Calculated properties

Calculations on TiNbCu2Si4 (space group No. 99) with r²SCAN+SOC yield a ΔH_f of -0.46 eV atom⁻¹.
With DFT-r2SCAN, we obtain for Cs2NaWF6 (space group No. 225) a ΔH_f of -2.59 eV atom⁻¹.
Calculations on Ta2W5 (space group No. 139) with rev-vdW-DF2 (remark: doubtful: it includes the strain energy of another functional's geometry) yield a ΔH_f of -0.06 eV atom⁻¹.
Calculations on LaRh2B2C (space group I4/mmm) with DFT-PBEsol yield a ΔH_f of -0.61 eV atom⁻¹.